Relaxed structures from a DFT study of interstitial Ru in Ge4SeS3 (P-1)

They can include metastable forms and reference structures, such as a clean host or a free molecule. Learned potentials proposed many of the starting structures, and made any amorphous part.

A periodic cell (Ge32RuS24Se8, charge +2), relaxed in r2SCAN+rVV10 with forces of up to 0.27 eV/Å left:
65
Lattice="2.3529 -11.3034 -0.0003 -11.5463 -0.0593 -0.0006 -3.515 2.8268 -10.6645" pbc="T T T"
Ru -12.436 -2.885 -10.452
Ge -1.158 -7.298 -9.569
Ge -6.851 -7.439 -9.459
Ge -8.166 -1.742 -9.544
Ge -4.465 -4.57 -9.371
Ge -11.494 0.957 -9.358
Ge -5.765 1.08 -9.384
Ge -10.203 -4.724 -9.267
S -9.213 -7.915 -9.126
S -3.501 -7.781 -9.124
S -6.856 -5.023 -9.099
Ge -2.382 -1.632 -9.126
S -8.176 0.653 -9.089
S -12.612 -4.865 -9.041
S -10.56 -2.343 -9.015
S -4.662 -2.123 -9.043
S -13.939 0.641 -9.033
Se -0.602 -7.662 -7.043
S -3.984 -4.98 -7.017
Se -7.624 -2.182 -7.016
S -10.993 0.592 -6.989
S -5.276 0.711 -6.998
Se -6.31 -7.848 -6.921
S -9.675 -5.116 -6.945
Ge -9.612 -7.519 -6.769
Ge -3.768 -7.392 -6.741
Ge -7.319 -4.681 -6.74
Se -1.885 -2.032 -6.726
Ge -5.154 -1.697 -6.665
Ge -8.589 0.899 -6.703
Ge -2.92 1.133 -6.654
Ge -1.65 -4.557 -6.62
Ge -10.916 -1.778 -6.584
Ge -7.383 -7.031 -4.445
Ge -9.839 -9.568 -4.044
Ge -4.153 -9.496 -3.98
Ge -5.335 -3.868 -3.998
Ge -1.894 -6.697 -3.937
Ge -11.136 -3.868 -3.892
Ge -8.905 -1.131 -3.874
Ge -3.185 -1.006 -3.884
S -7.428 -9.377 -3.775
Se -4.995 -6.391 -3.836
S -1.766 -9.102 -3.688
Se -10.872 -6.392 -3.71
Se -12.185 -0.74 -3.678
Se -6.398 -0.731 -3.739
S -8.729 -3.596 -3.586
S -3.018 -3.418 -3.609
S -7.721 -6.645 -1.788
S -4.596 -9.166 -1.594
S 1.177 -9.098 -1.598
S -2.25 -6.282 -1.591
S -5.883 -3.524 -1.566
S -0.095 -3.451 -1.559
Ge -8.089 -4.236 -1.467
S -9.265 -0.765 -1.534
S -3.56 -0.6 -1.53
Ge -6.995 -9.564 -1.352
Ge -10.15 -6.856 -1.448
Ge -1.29 -9.466 -1.325
Ge -4.678 -6.745 -1.298
Ge -2.447 -3.874 -1.277
Ge -11.65 -1.12 -1.202
Ge -5.951 -1.042 -1.239

A periodic cell (Ge32RuS24Se8, charge +4), relaxed in r2SCAN+rVV10 with forces of up to 0.13 eV/Å left:
65
Lattice="2.3529 -11.3034 -0.0003 -11.5463 -0.0593 -0.0006 -3.515 2.8268 -10.6645" pbc="T T T"
Ge -4.927 -4.683 -10.349
Ge -2.675 -1.322 -10.122
Ge -6.792 -7.56 -9.385
Ru -2.935 -3.637 -9.352
Ge -8.048 -1.738 -9.377
Ge -1.037 -7.475 -9.319
Ge -10.218 -4.655 -9.339
Ge -11.391 0.945 -9.336
Ge -5.738 1.095 -9.293
S -6.868 -5.094 -9.218
S -4.763 -1.998 -9.19
S -9.162 -7.95 -9.071
S -3.422 -7.785 -9.079
S -10.388 -2.261 -9.072
S -13.846 0.652 -9.15
S -8.122 0.682 -8.998
S -12.6 -5.124 -8.877
S -3.838 -4.829 -7.316
Se -1.826 -2.279 -7.287
S -9.583 -5.101 -6.995
S -10.978 0.557 -6.98
S -5.2 0.717 -6.954
Se -6.31 -7.763 -6.894
Se -7.533 -2.144 -6.915
Se -0.48 -7.841 -6.828
Ge -3.797 -7.241 -6.789
Ge -10.906 -1.862 -6.771
Ge -9.478 -7.506 -6.703
Ge -7.212 -4.638 -6.715
Ge -5.013 -1.696 -6.721
Ge -2.818 0.918 -6.67
Ge -8.579 0.974 -6.631
Ge -1.641 -4.619 -6.442
Ge -9.806 -9.612 -4.045
Ge -4.145 -9.5 -3.954
Ge -7.634 -6.839 -3.982
Ge -1.818 -6.786 -3.891
Ge -11.018 -3.959 -3.857
Ge -5.401 -3.83 -3.867
Ge -8.883 -1.145 -3.929
Ge -3.14 -1.046 -3.858
Se -12.144 -0.833 -3.681
Se -6.362 -0.723 -3.718
S -7.474 -9.226 -3.646
Se -5.164 -6.342 -3.637
S -1.716 -9.156 -3.537
S -8.692 -3.571 -3.534
S -3.02 -3.442 -3.502
Se -10.906 -6.445 -3.341
S -4.601 -9.202 -1.588
S -9.239 -0.722 -1.561
S 1.261 -9.211 -1.519
S -8.012 -6.417 -1.487
S -2.411 -6.286 -1.478
S -5.905 -3.488 -1.479
S -0.134 -3.392 -1.455
S -3.531 -0.564 -1.436
Ge -6.961 -9.619 -1.251
Ge -1.074 -9.553 -1.332
Ge -8.224 -3.993 -1.211
Ge -11.619 -0.962 -1.166
Ge -6.005 -1.021 -1.202
Ge -4.814 -6.829 -1.133
Ge -2.572 -3.817 -1.106
Ge -10.191 -6.984 -1.01

A periodic cell (Ge32RuS24Se8), relaxed in r2SCAN+rVV10 with forces of up to 0.16 eV/Å left:
65
Lattice="2.3529 -11.3034 -0.0003 -11.5463 -0.0593 -0.0006 -3.515 2.8268 -10.6645" pbc="T T T"
Ru -9.571 -2.782 -10.634
Ge -10.027 -4.889 -9.579
Ge -6.847 -7.56 -9.399
Ge -12.568 -7.411 -9.432
Ge -4.691 -4.537 -9.41
Ge -13.473 -1.857 -9.352
Ge -5.57 1.017 -9.362
Ge -11.296 0.883 -9.312
S -12.63 -5.032 -9.153
S -5.379 -2.168 -9.157
Ge -7.814 -1.951 -9.226
S -3.402 -7.858 -9.127
S -11.086 -1.805 -9.095
S -7.931 0.441 -9.095
S -13.704 0.565 -9.107
S -9.169 -7.923 -9.049
S -6.939 -5.192 -9.037
S -9.794 -5.025 -7.095
S -4.035 -5.005 -7.082
S -5.097 0.639 -7
Se -6.272 -7.915 -6.945
Se -0.532 -7.795 -6.94
S -10.872 0.643 -6.905
Ge -3.789 -7.407 -6.787
Ge -1.668 -4.651 -6.799
Se -7.785 -2.188 -6.775
Se -1.997 -2.121 -6.831
Ge -2.677 0.976 -6.755
Ge -9.581 -7.425 -6.741
Ge -7.493 -4.742 -6.657
Ge -10.944 -1.795 -6.682
Ge -5.194 -1.768 -6.732
Ge -8.481 0.884 -6.677
Ge -9.876 -9.502 -3.959
Ge -4.047 -9.52 -3.959
Ge -1.757 -6.796 -4.007
Ge -11.142 -3.923 -3.986
Ge -5.32 -3.85 -4.009
Ge -7.63 -6.762 -3.947
Ge -8.893 -1.016 -3.891
Ge -3.093 -1.045 -3.923
Se -5.114 -6.377 -3.816
S -2.964 -3.474 -3.688
S -8.78 -3.448 -3.705
Se -12.114 -0.748 -3.735
Se -6.349 -0.724 -3.658
S -1.681 -9.181 -3.616
S -7.504 -9.122 -3.641
Se -10.836 -6.414 -3.613
S 1.239 -9.19 -1.559
S -4.571 -9.125 -1.567
S -2.286 -6.306 -1.634
S -5.852 -3.571 -1.603
S -0.069 -3.489 -1.609
S -7.906 -6.195 -1.519
S -9.245 -0.659 -1.535
S -3.439 -0.689 -1.537
Ge -4.566 -6.767 -1.411
Ge -8.263 -3.789 -1.386
Ge -2.443 -3.848 -1.36
Ge -1.152 -9.569 -1.234
Ge -6.989 -9.523 -1.219
Ge -11.631 -1.12 -1.228
Ge -5.812 -1.147 -1.135
Ge -10.327 -6.851 -1.003

A periodic cell (Ge32RuS24Se8, atomic moments summing to 1.5 μB), relaxed in r2SCAN+rVV10 with forces of up to 0.12 eV/Å left:
65
Lattice="2.3529 -11.3034 -0.0003 -11.5463 -0.0593 -0.0006 -3.515 2.8268 -10.6645" pbc="T T T"
Ge -12.563 -7.485 -9.414
Ge -6.88 -7.439 -9.408
Ge -10.159 -4.786 -9.416
Ge -7.822 -1.868 -9.433
Ge -5.637 0.991 -9.361
Ge -4.492 -4.592 -9.345
Ge -13.636 -1.887 -9.35
Ge -11.355 0.829 -9.329
S -3.394 -7.885 -9.11
S -9.223 -7.738 -9.092
S -12.573 -5.067 -9.112
S -11.031 -1.705 -9.117
S -13.778 0.544 -9.1
S -8.032 0.555 -9.129
S -6.828 -5.059 -9.038
S -4.718 -2.23 -9.049
S -9.779 -4.95 -7.065
Se -6.287 -7.847 -6.96
S -3.916 -5.07 -7.023
Se -7.634 -2.153 -6.952
S -5.121 0.599 -7.002
Se -0.53 -7.809 -6.927
S -10.94 0.726 -6.923
Ge -3.773 -7.472 -6.757
Ge -9.572 -7.388 -6.769
Se -1.875 -2.149 -6.814
Ge -7.415 -4.654 -6.703
Ge -1.561 -4.668 -6.716
Ge -5.061 -1.819 -6.732
Ge -10.862 -1.735 -6.747
Ge -2.72 0.949 -6.747
Ge -8.541 0.95 -6.725
Ge -4.047 -9.611 -3.982
Ge -7.665 -6.757 -3.978
Ge -1.835 -6.814 -3.986
Ge -11.202 -3.875 -3.956
Ge -5.331 -3.888 -3.984
Ge -9.916 -9.51 -3.937
Ge -3.116 -1.088 -3.912
Ge -8.871 -1.021 -3.929
Se -5.14 -6.417 -3.836
Se -10.911 -6.394 -3.665
S -8.822 -3.442 -3.732
Se -12.132 -0.746 -3.712
S -1.696 -9.206 -3.628
S -7.539 -9.126 -3.623
S -2.987 -3.511 -3.623
Se -6.341 -0.799 -3.602
S -4.579 -9.183 -1.594
S 1.206 -9.162 -1.551
S -2.325 -6.356 -1.603
S -8.022 -6.201 -1.575
S -5.899 -3.648 -1.563
S -0.08 -3.494 -1.57
S -9.275 -0.639 -1.558
S -3.428 -0.707 -1.522
Ge -4.622 -6.839 -1.431
Ge -8.324 -3.796 -1.409
Ge -6.996 -9.537 -1.259
Ge -2.46 -3.919 -1.274
Ge -1.186 -9.581 -1.23
Ge -11.657 -1.114 -1.214
Ge -10.403 -6.809 -1.113
Ge -5.783 -1.179 -1.021
Ru -6.111 -5.632 -0.021

A periodic cell (Ge32RuS24Se8, charge -2), relaxed in r2SCAN+rVV10 with forces of up to 0.14 eV/Å left:
65
Lattice="2.3529 -11.3034 -0.0003 -11.5463 -0.0593 -0.0006 -3.515 2.8268 -10.6645" pbc="T T T"
Ge -12.47 -7.569 -9.63
Ge -10.023 -4.712 -9.617
Ge -6.773 -7.407 -9.411
Ge -13.645 -2.117 -9.391
Ge -8.068 -1.805 -9.417
Ge -11.39 1.006 -9.376
Ge -5.698 1.097 -9.351
Ge -4.322 -4.736 -9.3
S -9.121 -7.898 -9.094
S -3.406 -7.813 -9.104
S -4.539 -2.292 -9.117
S -10.414 -2.219 -9.113
S -13.776 0.621 -9.102
S -8.063 0.63 -9.072
S -6.862 -5.052 -9.03
S -1.72 -4.46 -9.031
S -9.828 -5.052 -7.167
Se -0.591 -7.693 -7.117
S -10.901 0.612 -7.018
S -5.113 0.629 -7.029
Se -6.311 -7.833 -6.925
S -4.067 -5.023 -6.875
Se -7.503 -2.173 -6.94
Ge -9.648 -7.402 -6.771
Se -1.774 -1.981 -6.83
Ge -4.955 -1.807 -6.786
Ge -2.76 1.097 -6.773
Ge -3.807 -7.415 -6.707
Ge -7.459 -4.719 -6.742
Ge -1.653 -4.588 -6.671
Ge -10.778 -1.798 -6.742
Ge -8.533 0.957 -6.704
Ge -9.939 -9.658 -3.98
Ge -4.166 -9.518 -3.97
Ge -7.724 -6.797 -4.015
Ge -1.986 -6.766 -3.962
Ge -11.114 -3.882 -3.978
Ge -5.284 -3.872 -3.952
Se -11.002 -6.455 -3.924
Ge -8.915 -1.143 -3.861
Ge -2.996 -1.12 -3.896
S -7.544 -9.208 -3.73
S -1.81 -9.169 -3.675
Se -5.239 -6.396 -3.719
Se -6.391 -0.727 -3.704
S -8.712 -3.529 -3.622
S -2.903 -3.543 -3.613
Se -12.113 -0.771 -3.488
S -4.668 -9.141 -1.575
S 1.134 -9.039 -1.623
S -8.226 -6.384 -1.617
S -2.267 -6.422 -1.577
S 0.065 -3.742 -1.645
S -5.788 -3.531 -1.577
S -3.488 -0.686 -1.543
Ge -7.003 -9.57 -1.417
Ge 0.883 -6.58 -1.399
S -9.182 -0.612 -1.437
Ge -1.231 -9.55 -1.264
Ge -2.261 -4.001 -1.265
Ge -8.187 -3.935 -1.234
Ge -5.843 -1.108 -1.209
Ge -4.712 -6.74 -1.138
Ge -11.375 -1.23 -0.481
Ru -8.464 -8.345 -0.012

A periodic cell (Ge32RuS24Se8, charge -1, atomic moments summing to 0.7 μB), relaxed in r2SCAN+rVV10 with forces of up to 0.13 eV/Å left:
65
Lattice="2.3529 -11.3034 -0.0003 -11.5463 -0.0593 -0.0006 -3.515 2.8268 -10.6645" pbc="T T T"
Ge -12.418 -7.589 -9.619
Ge -6.821 -7.388 -9.416
Ge -10.143 -4.663 -9.417
Ge -13.661 -2.128 -9.415
Ge -7.996 -1.805 -9.418
Ge -11.392 0.992 -9.386
Ge -5.683 1.098 -9.362
Ge -4.381 -4.72 -9.302
S -9.145 -7.92 -9.076
S -3.382 -7.811 -9.132
S -1.792 -4.51 -9.067
S -10.362 -2.266 -9.085
S -4.545 -2.282 -9.12
S -13.776 0.597 -9.126
S -8.049 0.622 -9.086
S -7.007 -5.03 -9.038
Se -0.585 -7.707 -7.102
S -9.87 -5.049 -7.082
S -10.892 0.589 -7.03
S -5.105 0.634 -7.036
Se -6.311 -7.828 -6.941
S -4.12 -5.02 -6.885
Se -7.489 -2.157 -6.93
Se -1.77 -2.002 -6.855
Ge -4.939 -1.798 -6.78
Ge -2.752 1.079 -6.789
Ge -9.654 -7.44 -6.743
Ge -3.808 -7.418 -6.744
Ge -7.464 -4.696 -6.729
Ge -1.703 -4.597 -6.688
Ge -10.786 -1.802 -6.677
Ge -8.521 0.959 -6.721
Ge -9.883 -9.66 -3.98
Ge -4.091 -9.551 -3.995
Ge -7.725 -6.811 -4.021
Ge -2.004 -6.785 -3.981
Se -11.044 -6.428 -3.905
Ge -11.151 -3.852 -3.943
Ge -5.302 -3.836 -3.948
Ge -8.889 -1.133 -3.86
Ge -2.984 -1.083 -3.917
S -7.502 -9.214 -3.731
Se -5.244 -6.382 -3.719
Se -6.348 -0.75 -3.708
S -1.752 -9.168 -3.634
S -8.738 -3.52 -3.613
S -2.919 -3.512 -3.638
Se -12.081 -0.773 -3.532
S -4.633 -9.159 -1.608
S 1.222 -9.026 -1.601
S -8.234 -6.379 -1.629
S -2.372 -6.379 -1.594
S 0.019 -3.725 -1.615
S -5.784 -3.536 -1.573
S -3.447 -0.688 -1.546
Ge -6.948 -9.577 -1.433
Ge 0.9 -6.581 -1.403
S -9.15 -0.616 -1.441
Ge -2.326 -3.947 -1.283
Ge -1.168 -9.576 -1.206
Ge -4.733 -6.749 -1.23
Ge -8.187 -3.931 -1.247
Ge -5.813 -1.105 -1.205
Ge -11.36 -1.237 -0.499
Ru -8.429 -8.36 -0.023

A periodic cell (Ge32RuS24Se8, charge +1, atomic moments summing to 0.7 μB), relaxed in r2SCAN+rVV10 with forces of up to 0.11 eV/Å left:
65
Lattice="2.3529 -11.3034 -0.0003 -11.5463 -0.0593 -0.0006 -3.515 2.8268 -10.6645" pbc="T T T"
Ge -12.57 -7.483 -9.432
Ge -6.869 -7.526 -9.404
Ge -10.154 -4.803 -9.431
Ge -4.678 -4.529 -9.429
Ge -13.461 -1.847 -9.363
Ge -5.574 1.005 -9.37
Ge -7.794 -1.945 -9.252
Ge -11.334 0.918 -9.318
S -5.363 -2.161 -9.174
S -3.402 -7.865 -9.132
S -9.216 -7.818 -9.074
S -12.572 -5.06 -9.144
S -11.063 -1.764 -9.111
S -7.942 0.437 -9.119
S -13.722 0.565 -9.104
S -6.921 -5.168 -9.027
S -9.804 -5.003 -7.072
S -3.997 -5.008 -7.104
Se -6.283 -7.911 -6.957
S -5.113 0.629 -7.002
Se -0.546 -7.809 -6.933
S -10.9 0.693 -6.915
Ge -3.789 -7.411 -6.794
Ge -1.649 -4.646 -6.75
Se -7.775 -2.186 -6.801
Se -1.98 -2.123 -6.838
Ge -9.599 -7.428 -6.744
Ge -7.461 -4.723 -6.662
Ge -5.186 -1.774 -6.748
Ge -10.95 -1.742 -6.669
Ge -8.495 0.893 -6.695
Ge -2.696 0.957 -6.741
Ge -4.018 -9.574 -3.981
Ge -7.611 -6.763 -3.953
Ge -1.76 -6.809 -4.005
Ge -11.166 -3.899 -3.956
Ge -5.318 -3.877 -3.982
Ge -9.881 -9.5 -3.943
Ge -3.102 -1.053 -3.922
Ge -8.873 -1.007 -3.891
Se -5.097 -6.401 -3.836
S -2.968 -3.486 -3.688
S -8.794 -3.439 -3.706
Se -12.116 -0.743 -3.742
S -1.66 -9.199 -3.625
S -7.497 -9.128 -3.608
Se -10.843 -6.398 -3.616
Se -6.331 -0.771 -3.623
S -4.542 -9.158 -1.59
S 1.245 -9.189 -1.553
S -2.29 -6.326 -1.63
S -5.857 -3.635 -1.557
S -0.076 -3.484 -1.593
S -7.91 -6.187 -1.536
S -3.418 -0.701 -1.529
S -9.258 -0.63 -1.532
Ge -4.562 -6.812 -1.443
Ge -2.451 -3.859 -1.362
Ge -8.284 -3.785 -1.403
Ge -6.958 -9.524 -1.252
Ge -1.15 -9.579 -1.241
Ge -11.651 -1.107 -1.234
Ge -5.771 -1.173 -1.078
Ge -10.329 -6.848 -1.037
Ru -6.05 -5.637 -0.005

A periodic cell (Ge32RuS24Se8, charge +3, atomic moments summing to 0.8 μB), relaxed in r2SCAN+rVV10 with forces of up to 0.19 eV/Å left:
65
Lattice="2.3529 -11.3034 -0.0003 -11.5463 -0.0593 -0.0006 -3.515 2.8268 -10.6645" pbc="T T T"
Ge -4.935 -4.756 -10.344
Ge -2.602 -1.34 -10.03
Ge -6.809 -7.576 -9.379
Ge -10.264 -4.637 -9.355
Ge -8.043 -1.752 -9.387
Ge -1.03 -7.502 -9.307
Ru -3.007 -3.737 -9.308
Ge -11.436 0.966 -9.313
Ge -5.725 1.087 -9.283
S -6.893 -5.124 -9.23
S -4.738 -2.01 -9.176
S -9.174 -7.928 -9.055
S -3.42 -7.789 -9.072
S -10.397 -2.242 -9.083
S -13.866 0.733 -9.072
S -8.113 0.669 -9.003
S -12.637 -5.164 -8.866
S -3.852 -4.824 -7.25
Se -1.799 -2.25 -7.219
S -9.601 -5.084 -7.015
S -10.968 0.568 -6.964
Se -6.303 -7.77 -6.892
Se -7.525 -2.152 -6.921
S -5.198 0.718 -6.947
Se -0.483 -7.817 -6.798
Ge -3.792 -7.248 -6.776
Ge -10.882 -1.86 -6.759
Ge -9.484 -7.481 -6.688
Ge -7.228 -4.642 -6.723
Ge -5.002 -1.699 -6.739
Ge -2.806 0.945 -6.645
Ge -8.574 0.97 -6.635
Ge -1.632 -4.603 -6.432
Ge -9.831 -9.599 -4.042
Ge -4.152 -9.502 -3.959
Ge -7.64 -6.812 -3.954
Ge -1.81 -6.778 -3.922
Ge -11.039 -3.95 -3.89
Ge -5.368 -3.821 -3.875
Ge -8.887 -1.155 -3.94
Ge -3.128 -1.068 -3.884
Se -12.146 -0.817 -3.703
Se -6.369 -0.72 -3.717
S -7.49 -9.208 -3.644
S -1.721 -9.155 -3.552
Se -5.16 -6.337 -3.643
S -8.703 -3.571 -3.568
S -2.989 -3.458 -3.509
Se -10.898 -6.435 -3.436
S -4.613 -9.201 -1.595
S -9.251 -0.718 -1.568
S 1.249 -9.205 -1.546
S -8.028 -6.391 -1.497
S -2.388 -6.314 -1.47
S -5.852 -3.473 -1.501
S -0.095 -3.42 -1.479
Ge -1.068 -9.571 -1.356
S -3.527 -0.575 -1.45
Ge -6.983 -9.614 -1.262
Ge -8.202 -3.947 -1.222
Ge -11.632 -1.004 -1.191
Ge -5.99 -1.032 -1.203
Ge -4.802 -6.821 -1.143
Ge -2.505 -3.83 -1.109
Ge -10.243 -6.941 -1.035

A periodic cell (Ge32RuS24Se8, charge +3, atomic moments summing to 0.8 μB), relaxed in r2SCAN+rVV10 with forces of up to 0.22 eV/Å left:
65
Lattice="2.3529 -11.3034 -0.0003 -11.5463 -0.0593 -0.0006 -3.515 2.8268 -10.6645" pbc="T T T"
Ge -1.08 -7.413 -9.461
Ge -6.768 -7.511 -9.433
Ge -10.263 -4.651 -9.412
Ge -8.093 -1.75 -9.448
Ge -5.764 1.067 -9.352
Ge -2.5 -1.662 -9.265
Ge -11.438 0.944 -9.346
Ge -4.605 -4.355 -9.243
S -9.163 -7.929 -9.14
S -3.47 -7.768 -9.137
S -12.613 -5.074 -9.109
S -6.822 -5.021 -9.143
S -10.472 -2.241 -9.086
S -13.905 0.58 -9.082
S -8.164 0.661 -9.093
S -4.887 -1.992 -8.846
S -9.685 -5.112 -7.09
S -3.972 -4.958 -7.106
Se -0.542 -7.78 -6.988
Se -1.817 -2.135 -6.987
S -10.962 0.566 -6.975
Se -6.332 -7.793 -6.925
Se -7.695 -2.146 -6.92
S -5.309 0.823 -6.931
Ge -9.539 -7.515 -6.792
Ge -3.822 -7.412 -6.789
Ge -1.579 -4.656 -6.785
Ge -7.363 -4.666 -6.719
Ge -10.807 -1.828 -6.737
Ge -8.576 0.967 -6.695
Ge -2.903 1.039 -6.64
Ge -5.344 -1.491 -6.213
Ge -1.821 -6.739 -4.116
Ge -11.104 -3.95 -4.05
Ge -9.797 -9.657 -4.021
Ge -4.146 -9.422 -3.982
Ge -7.557 -6.846 -4.018
Se -10.843 -6.498 -3.931
Ge -5.449 -3.869 -3.948
Ge -8.991 -1.112 -3.934
Ge -3.13 -0.974 -3.913
S -3.092 -3.392 -3.776
Se -6.435 -0.682 -3.766
S -7.442 -9.245 -3.67
S -1.741 -9.1 -3.691
S -8.796 -3.525 -3.664
Se -5.094 -6.356 -3.629
Se -12.137 -0.86 -3.609
S -2.184 -6.133 -1.669
S -4.546 -9.199 -1.581
S 1.204 -9.15 -1.632
Ge -10.31 -6.896 -1.553
S -8.058 -6.39 -1.625
S -0.193 -3.621 -1.607
S -5.899 -3.5 -1.587
S -3.539 -0.6 -1.559
Ge -2.634 -3.739 -1.468
S -9.233 -0.74 -1.546
Ge -6.96 -9.603 -1.279
Ge -1.248 -9.471 -1.324
Ge -8.278 -3.945 -1.302
Ge -5.906 -1.074 -1.234
Ge -4.557 -6.825 -1.094
Ge -11.568 -1.187 -1.077
Ru -0.335 -5.592 -0.272

A periodic cell (Ge32RuS24Se8, charge +2), relaxed in r2SCAN+rVV10:
65
Lattice="2.3529 -11.3034 -0.0003 -11.5463 -0.0593 -0.0006 -3.515 2.8268 -10.6645" pbc="T T T"
Ru -8.931 -5.707 -10.448
Ge -4.644 -4.563 -9.472
Ge -2.32 -1.713 -9.45
Ge -11.552 1.105 -9.489
Ge -12.56 -7.444 -9.414
Ge -8.036 -1.832 -9.399
Ge -6.758 -7.507 -9.333
Ge -5.668 1.009 -9.327
S -3.387 -7.866 -9.099
Ge -10.418 -4.521 -9.084
S -4.707 -2.169 -9.084
S -8.055 0.586 -9.082
S -13.916 0.662 -9.089
S -9.149 -7.697 -9.032
S -7.064 -5.126 -8.988
S -12.703 -4.993 -9.026
S -10.463 -2.189 -9.045
S -4.067 -5.034 -7.084
S -10.981 0.713 -7.101
Se -6.275 -7.865 -6.861
Se -0.56 -7.754 -6.922
Se -7.554 -2.176 -6.903
Se -1.831 -2.077 -6.933
S -5.117 0.603 -6.921
Ge -3.789 -7.414 -6.756
S -9.884 -4.949 -6.813
Ge -1.729 -4.6 -6.656
Ge -5.019 -1.852 -6.686
Ge -10.889 -1.668 -6.674
Ge -8.594 0.924 -6.734
Ge -2.698 1.016 -6.692
Ge -9.64 -7.357 -6.608
Ge -7.5 -4.661 -6.57
Ge -3.795 -9.755 -4.485
Ge -1.895 -6.79 -4.007
Ge -8.815 -1.122 -3.986
Ge -9.89 -9.506 -3.9
Ge -7.719 -6.753 -3.854
Ge -5.347 -3.871 -3.905
Ge -11.166 -3.828 -3.909
Ge -3.094 -1.088 -3.944
S -1.548 -9.2 -3.782
Se -6.264 -0.912 -3.803
Se -5.188 -6.451 -3.71
Se -10.995 -6.351 -3.669
Se -12.117 -0.722 -3.734
S -7.471 -9.157 -3.585
S -8.769 -3.493 -3.608
S -2.972 -3.5 -3.649
S -4.262 -9.479 -1.827
S 1.208 -9.121 -1.565
S -2.368 -6.345 -1.562
S -5.803 -3.592 -1.557
S -3.455 -0.677 -1.568
Ge -6.663 -9.648 -1.486
Ge -4.564 -7.065 -1.455
S -8.146 -6.286 -1.525
S -0.091 -3.443 -1.547
S -9.242 -0.649 -1.545
Ge -1.233 -9.559 -1.359
Ge -8.204 -3.895 -1.266
Ge -2.495 -3.857 -1.293
Ge -5.833 -1.108 -1.254
Ge -10.476 -6.771 -1.197
Ge -0.14 -1.012 -1.235

A periodic cell (Ge32RuS24Se8, charge +2), relaxed in r2SCAN+rVV10 with forces of up to 0.18 eV/Å left:
65
Lattice="2.3529 -11.3034 -0.0003 -11.5463 -0.0593 -0.0006 -3.515 2.8268 -10.6645" pbc="T T T"
Ge -1.528 -7.743 -10.424
Ru -11.14 -6.697 -9.579
Ge -7.026 -7.408 -9.532
Ge -4.659 -4.542 -9.4
Ge -7.859 -1.892 -9.37
Ge -2.267 -1.657 -9.435
Ge -5.705 0.879 -9.391
Ge -11.449 0.956 -9.393
S -3.532 -7.998 -9.31
S -12.763 -4.924 -9.322
S -13.865 0.678 -9.18
S -10.199 -2.479 -9.069
S -4.626 -2.152 -9.072
S -8.068 0.515 -9.11
S -7.213 -4.99 -9.011
S -9.268 -8.012 -8.922
Ge -9.886 -4.768 -8.87
Se -0.507 -7.498 -7.291
Se -6.311 -7.851 -7.072
S -4.08 -5.009 -7.101
Ge -1.68 -4.622 -6.961
Se -1.725 -2.068 -7.012
S -10.876 0.532 -7.042
S -5.109 0.711 -7.039
Ge -3.786 -7.415 -6.857
Se -7.409 -2.154 -6.854
Ge -8.511 0.951 -6.759
Ge -2.731 1.248 -6.849
Ge -10.742 -1.838 -6.703
Ge -4.9 -1.68 -6.674
S -9.671 -4.904 -6.555
Ge -7.242 -4.667 -6.534
Ge -9.895 -7.271 -5.984
Ge -8.791 -1.182 -4.079
Ge -4.156 -9.522 -4.03
Ge -1.954 -6.688 -4.011
Ge -11.025 -3.922 -4.044
Ge -5.334 -3.854 -3.978
Ge -3.145 -1.055 -4.021
Ge -9.891 -9.522 -3.833
Ge -7.727 -6.751 -3.802
Se -5.193 -6.393 -3.759
Se -12.129 -0.735 -3.77
S -1.801 -9.092 -3.713
Se -10.991 -6.428 -3.668
S -2.954 -3.449 -3.727
Se -6.322 -0.735 -3.738
S -8.665 -3.554 -3.624
S -7.551 -9.142 -3.405
S -3.5 -0.643 -1.653
S -4.605 -9.175 -1.606
S -2.325 -6.246 -1.638
S -5.753 -3.541 -1.595
S -0.034 -3.45 -1.58
S -9.193 -0.722 -1.648
S 1.043 -9.156 -1.479
S -7.988 -6.317 -1.457
Ge -11.473 -1.218 -1.465
Ge -2.498 -3.823 -1.362
Ge -1.411 -9.546 -1.326
Ge -4.69 -6.687 -1.282
Ge -8.147 -3.906 -1.257
Ge -6.853 -9.651 -1.181
Ge -5.83 -1.138 -1.232
Ge -10.215 -6.782 -0.653
